DFT results

Compound; Theory; Remark; Energy barrier for migration along [1-10] of the pair formed by Al on an Ir site and an Ir vacancy [eV]; Energy barrier for migration along [33-2] of the pair formed by Al on an Ir site and an Ir vacancy [eV]
Al diffusion along the Σ11 (113)[1-10] symmetric tilt grain boundary in fcc Ir; r2SCAN meta-GGA; this method missed its lab check; 1.30; 2.47